DFT results

formula, symmetry, case, functional, remark, result
La4SeS3, Pm-3m, -, PET-OMat-S (machine-learned potential), -, mean atomic volume 26.2 A^3/atom
stannite Cu2CdSnS4, No. 121, "substitutional I impurity at the S site (IS), 1 out of 16", DFT-PBEsol, doubtful: it includes the strain energy of another functional's geometry, substitution energy E_sub 0.97 eV
ScNiGa2, Cmcm, "(001) surface, 9.6 Å film", vdW-DF2, -, workfunction 4.29 eV
intermetallic ThPt2(0 0 1) slab, No. 139, 21.5 Å thick film, DFT-HSE06, doubtful: it includes the strain energy of another functional's geometry, surface energy 1.16 J/m²
MgAg2SiSSe3(0 1 0) slab, No. 8, 16.2 Å thick film, PBEsol+D3(BJ), -, CBM depth below vacuum 4.44 eV
zirconium germanide (Zr2Ge), No. 139, -, PET-OMat-S (machine-learned potential), -, formation energy -0.69 eV atom⁻¹
tantalum cobalt telluride (TaCoTe5), No. 63, -, DFT-r2SCAN, doubtful: it includes the strain energy of another functional's geometry, formation energy -0.24 eV atom⁻¹
hafnium zirconium niobium sulfide (HfZrNb2S8), No. 12, "substitutional Br impurity at the S site (BrS) (site 1 of 4), 1 out of 16", SevenNet-0 (machine-learned potential), doubtful: it includes the strain energy of another functional's geometry, substitution energy E_sub -0.49 eV